At the DFT (r2SCAN) level, LiPSr (P63/mmc) (cell parameters taken from LiSrAs) shows a calculated band gap E_g of 1.79 eV. According to HISS+SOC, SbY2Zn (Amm2) has a calculated band gap E_g of 0.00 eV.